Simulation summary

With r2SCAN, we obtain for HfO4W (100) [Cmmm] a work function Φ of 4.4 eV.
With r2SCAN, we obtain for a neutral vacancy on the Se sublattice in Bi4CsSe7 [C2/m] a change in net magnetic moment per vacancy of 0.00 Bohr magnetons.
With r2SCAN, we obtain for Mn(NO3)2 [Pa-3] a rigidity modulus of 10 GPa and an E of 27 GPa.
Calculations on Ba3O9Ru2Zr [P6_3/mmc] with r2SCAN (remark: the magnetic order is undecided) yield a net magnetization of 0.1 μB per atom.
With r2SCAN, we obtain for GeSr4Zn3 [Pmm2] a volume of 31 A^3/atom.
With r2SCAN, we obtain for I8PbSr3 (10-12) [P6_3mc] a surface energy σ of 0.2 J/m^2.
Calculations on B2RuY (101) [Pnma] with r2SCAN yield a work function Φ of 2.4 eV.
Calculations on an Ag interstitial in cubic AsIn [F-43m] with the study of a defect (r2SCAN+rVV10, against HSE06's band edges) yield an E_form (mid-gap Fermi level, growth conditions favoring the defect) of 0.90 eV and a midgap interstitial formation energy E_form relative to the elemental phase of 0.90 eV.
Calculations on Ba3Bi2O16P4 (100) [C2/c] with r2SCAN yield a surface energy σ of 0.5 J/m^2.
With HSE06, we obtain for Cd2SeTe [P-4m2] a calculated energy band gap of 1.4 eV.
With r2SCAN, we obtain for NOTi2 [P4/mmm] a heat of formation of -2.2 eV per atom.
With r2SCAN, we obtain for Mg2O4V [I4_1/amd] (remark: the magnetic order is undecided) a net magnetization of 0.1 μB per atom.
With r2SCAN, we obtain for C2NTi3 [Immm] a volume of 10 A^3/atom.
With r2SCAN, we obtain for AsAu2P2 (010) [C2/m] a r2SCAN energy change on adsorption of NH3 without dissociation of -0.64 eV.
Calculations on a P interstitial in 10H-CSi [P3m1] with r2SCAN, against HSE06's band edges yield a donor level below the CBM of 0.77 eV and a depth of the deepest CTL from the closest band edge of 1.08 eV.
With r2SCAN+rVV10, we obtain for a H interstitial in Cd2PrSb [P4/mmm] (remark: 4f moments left out) a single-atom hydrogen binding energy in the host of -0.24 eV, a relaxation volume of one H interstitial of 1.2 Å^3 and a ΔM_tot of the cell on adding one H atom of 0.00 Bohr magnetons.